Simulation summary

According to PBEsol ΔSCF on r²SCAN+rVV10 geometries, a surface Al atom (bonded to H and 9 Al; 0.2 Å above the adsorbate-free surface's top heavy atom) beside the adsorbed product of the step N2H4 → NHNH2* + H* (N2H4 dissociates at a bond to H) on bare Al(111) (coverage 0.91 per nm²) (remark: its lab check passed, but had no case like this; the product may have lower forms) has an Al 2p3/2 core-level binding energy relative to EF (calibrated against one experimental peak) of 72.66 eV and an Al 2p3/2 chemical shift referenced to the substrate's own Al 2p3/2 line of 0.01 eV.
According to HSE06 on r²SCAN+rVV10 geometries, monoclinic (P21/c) HfO2 with N on 3.12% of the anion sites and H on 3.12% of the anion sites (stress-free, Hf32O60N2H2 cell) (remark: not checked against measurements) has an energy referenced to the polar Pca21 structure of -86.7 meV per formula unit.
At the HSE06 ΔSCF on r²SCAN+rVV10 geometries level, a surface Hf atom (bonded to 4 O and 2 F, and to Cl of the adsorbate; 1.0 Å below the adsorbate-free surface's top heavy atom) beside intact adsorbed SiMe3Cl on fluorinated m-HfO2(001) with 7.6 bridging F/nm² (surface coverage 0.95 nm⁻²) (remark: its lab check passed, but had no case like this; one of several forms of this termination; the surface is metastable, as it has a lower form; at best metastable, as a reacted form is lower; less sure for a transition metal in a compound) shows a Hf 4f7/2 chemical shift referenced to the substrate's own Hf 4f7/2 line of 0.12 eV.
According to rev-vdW-DF2, the band of the skeletal bend at CH bonded to two C and Ru (mixed with the bend of CH bonded to two C and Ru; skeletal bend at Ru bonded to five C and two O; the higher in wavenumber of 2 such; one mode per cell) at the reacting site before the step O-Ru(C5H5)* + H2O → O-Ru(OH)* + CpH (earlier: RuCp2 binds at O-H and loses Cp as CpH) on α-cristobalite SiO2(101) surface with 4.9 single silanol groups per nm² (simulation cell of 1.6 nm²) (remark: such values missed their lab check in r2SCAN+rVV10) has a harmonic vibrational wavenumber ν̃ of 799 cm-1.
According to ωB97X-D3(BJ), the B(CH3)3 + HBr → BBr(CH3)2 + CH4 TS (protolysis, gas phase) (singlet reaction channel) has a H-C distance (forming bond) of 1.43 Å and a MBO of the forming H–C bond of 0.33.
According to rev-vdW-DF2 on r²SCAN+rVV10 geometries, one N2 molecule in InGaZnO4 (amorphous) (lowest-energy interstitial site of one cell, centre 2.06 Å from the nearest pristine host atom, shortest contact with the host N···Zn 2.29 Å) (remark: not checked against measurements; a learned potential made the glass; bonds of the glass change) has a solution energy (relative to the free gas, negative if bound) of 1.79 eV.
At the HSE06-D3(BJ)//r²SCAN+rVV10 level, the reaction ZrCl* + F* + SiCl4(g) → ZrCl2* + SiFCl3(g) at a top Zr atom (originally bonded to 6 F; already out on the surface, 6.4 Å from its lattice site) on fluorinated (-111) facet of m-ZrO2 carrying 18.0 F per square nanometre (reconstructed surface, 1.33 nm² cell) (remark: not checked against measurements; the surface has many rebuilt forms, and lower ones may exist; the surface is metastable, as it has a lower form) shows a ligand-uptake reaction energy of -0.27 eV.
According to PBEsol on r²SCAN geometries, Be-for-Ta substitution in amorphous Ta50Si20N30 (averaged over sites) (remark: not checked against measurements; a learned potential made the glass) has a formation energy of the substitutional atom, bulk Be and Ta references of 1.29 eV.
According to RPBE, Ru substituting for Si at the coincidence interface of C54 TiSi2(001) with Ru(0001) (one impurity atom per 0.79 nm², supercell of 1:3 surface unit cells, 29.9° in-plane rotation, 2% and 1.4% strain applied to ruthenium, indexed with a < b < c) (remark: the same calculation in r2SCAN missed its lab check; an idealized interface, with no sites tried inside the Ru; the conductor would break within itself first) has a Rice-Wang change in work of separation per solute atom, solute on the Ru fracture surface (negative if embrittling) of 1.32 eV.
According to harmonic transition-state theory on rev-vdW-DF2, Ti(CH3)Cl3(a) → TiCl3(a) + CH3(a) at the Al-terminated Al3Ti(110) surface (remark: this method missed its lab check on barriers; the program warned about an electronic state) has a decadic logarithm of the forward rate coefficient in s⁻¹ at 200 °C of 7.5, a decadic logarithm of the forward rate coefficient in s⁻¹ at 300 °C of 8.7, a decadic logarithm of the forward rate coefficient in s⁻¹ at 400 °C of 9.5, a log10(k_rev/s⁻¹) at 300 °C, per site at unit coverages of 10.0 and a log10 of the reaction probability per incident gas molecule at 300 °C of 0.0.
At the harmonic transition-state theory on RPBE//rev-vdW-DF2 level, the reaction Ru(Me-amd)2(CO)2* → Ru(Me-amd)(CO)2* + Me-amd* on Ru(10-15) precovered with 5.9 O per nm² (1.69 nm² cell, Me-amd: N,N'-dimethylacetamidinate) (remark: the layer rearranges into a higher form than its reference, and a lower one may exist; the search may have missed a lower arrangement of the layer; may be too fast, as any rise to the separated fragments isn't counted; the reactant is unbound in this method, so this means little) shows a decadic logarithm of the forward rate coefficient in s⁻¹ at 200 °C of 12.4, a decadic logarithm of the forward rate coefficient in s⁻¹ at 300 °C of 12.5 and a decadic logarithm of the forward rate coefficient in s⁻¹ at 400 °C of 12.5.
At the rev-vdW-DF2 level, the band of the Si-B stretch of BH3 bonded to Si (one mode per cell) at the reacting site after the step B2H6(g) → BH3* + BH3(g) (at an adatom and the nearest rest atom (bare Si and bare Si)) on 2×2 adatom structure of clean Si(111) (simulation cell of 1.5 nm²) (remark: the product may have lower forms) shows a mean bond distance of the stretching bonds of 2.025 Å.
At the LAK on r²SCAN geometries level, an O atom (bonded to 4 In at 2.10 to 2.35 Å) in a-In-Zn-O (cation ratio In:Zn = 2:1) (no defects, quench #6) (remark: such values missed their lab check; a learned potential made the glass) shows a C_Q(¹⁷O) of 2.89 MHz.
At the r²SCAN+rVV10 level, the etch step (*N)2(*NH)SiCl + HCl(g) + H2O(g) → (*N)(*NH)SiCl2 + *NH + H2O(g) (HCl breaking the Si-N back bond (to *N), with H2O as the proton's relay) on (0001)-oriented β-Si3N4 covered by NH2 and NH species at respective areal densities of 6.0 and 6.0 per nm² (in-plane cell area of 1.50 nm²) (remark: not checked against measurements) shows a ΔE (separated reactants → separated products) of 1.91 eV, a reaction energy from separated reactants to separated products at the most favorable site found of 0.72 eV and a ΔE (separated reactants → adsorbed products) of 1.39 eV.
According to r²SCAN, cleavage on the (110) plane of VN (Fm-3m) (cut between atomic planes 1.45 Å apart, with V and N outermost on both sides) (remark: in r2SCAN the structure is unstable, or nearly so, even before it's strained; r2SCAN probably overstates the clean faces' magnetism) has an unrelaxed separation energy at an opening displacement of 1.05 Å of 3.479 J m⁻², an unrelaxed separation energy at an opening displacement of 1.4 Å of 4.275 J m⁻², an unrelaxed separation energy at an opening displacement of 1.9 Å of 4.955 J m⁻², an unrelaxed separation energy at an opening displacement of 2.6 Å of 5.433 J m⁻², an unrelaxed separation energy at an opening displacement of 3.6 Å of 5.705 J m⁻² and a rigid separation energy in the large-separation limit of 5.810 J m⁻².
According to r²SCAN+rVV10, (0001)-oriented wurtzite Al0.67Sc0.33N between shorted (110)-oriented molybdenum electrodes (8 cation planes thick, ordered alloy with zigzag chains of the rarer cation, bcc Mo strained to fit the film, abrupt single-domain model, with 1/3 N removed for each outermost cation at its top interface, polarized away from the top interface) (remark: the same calculation in HSE06 missed its lab check) has an electron SBH at the interface on the tail side of the polarization vector of 0.84 eV, an EC − EF at the interface that the polarisation points towards of 1.45 eV, a p-type Schottky barrier with polarisation pointing away from the interface of 2.50 eV and a φBp at the interface where P points from the film into the electrode of 1.89 eV.
According to RPBE, Zn diffusion along the coincidence-site-lattice interface between Cu(111) and O-terminated α-quartz SiO2(0001) (4:1 lattice match, 0° rotation, strains of 2.8% and 2.8% in SiO2) (remark: the same calculation in r2SCAN missed its lab check; an idealized interface; may depend on the cell's width) has a diffusion barrier of the Zn interstitial or interstitialcy along [-101] of 0.60 eV and a diffusion barrier of the Zn interstitial or interstitialcy along [1-21] of 0.60 eV.
At the r²SCAN+rVV10 level, a gadolinium dopant on a molybdenum site in 3R-molybdenum disulfide shows a N_unpaired (excluding 4f, q = -1) of 0.0, a N_unpaired (excluding 4f, q = -2) of 1 and a N_unpaired (excluding 4f, q = -3) of 0.0.
At the r²SCAN+rVV10 level, the etch step (*Ge)(*GeH)2Ge• + COF2(g) → (*Ge)(*GeH)2GeF + COF(g) (the dangling bond taking F from COF2) on Ge(110):H (1 H per top Ge) (in-plane cell area of 1.36 nm²) (remark: this method missed its lab check on barriers; semilocal DFT tends to lower or remove radicals' barriers) shows a reaction barrier measured from the adsorbed initial state of 1.23 eV, a saddle-point energy relative to the separated-reactant asymptote of 1.04 eV, a reverse barrier from the adsorbed products of 0.86 eV and a ΔE_overall (maximum of later-state minus earlier-state energy, incl. desorption) of 1.23 eV.
According to r²SCAN molecular dynamics, the recoil ejection of Ta from the surface of clean Ta(100) (primary knock-on atom: outermost Ta with 9 Ta–Ta bonds to the surface, 9.841 eV along the outward normal, 0.87 nm² simulation cell, 0 K, one trajectory) has a surface-normal KE of Ta (t = 185.53 fs) of 1.02 eV, a surface-normal KE of Ta (t = 233.53 fs) of 0.78 eV and a surface-normal KE of Ta (t = 293.53 fs) of 0.61 eV.
According to HSE06 on r²SCAN+rVV10 geometries, Hf0.5Zr0.5O2 in space group Pca2₁ (No. 29) ((101)-oriented film at -3% epitaxial strain, biaxial, one Hf16Zr16O64 special quasirandom structure, uniform switching through the Pbcm phase, oxygen ions passing through the cation planes) (remark: not checked against measurements) has an energy barrier to polarisation reversal, ΔEb of 142.0 meV per formula unit.
According to r²SCAN, a manganese interstitial defect in zircon-type ZrSiO4 (remark: a lower state may be missing) has a number of unpaired electrons (q = +4) of 3, a number of unpaired electrons (q = +3) of 4, a number of unpaired electrons (q = +2) of 5, a number of unpaired electrons (q = +1) of 4, a number of unpaired electrons (q = 0) of 3 and a number of unpaired electrons (q = -3) of 0.0.
At the DD-RSH-CAM + a hydrogenic model with r²SCAN's band mass level, a magnesium interstitial defect in tellurobismuthite (bismuth telluride) (remark: a lower state may be missing; spin-orbit coupling matters here, and is left out; this method missed its lab check) shows a (+2/+1) defect level above the top of the valence band of 0.70 eV, a (+2/+1) defect level below the bottom of the conduction band of 0.00 eV, a (+1/0) defect level above the top of the valence band of 0.70 eV and a (+1/0) defect level below the bottom of the conduction band of 0.00 eV.
At the RPBE//rev-vdW-DF2 level, Ta(CH3OH)(CH3O)2(NH2)* → Ta(CH3O)2(NH2)* + CH3OH* on TaN(10-11) (ε phase, N-term.) (remark: the top lies below the separated reactants or products) shows a barrier height from the adsorbed reactant to the transition state of -0.22 eV.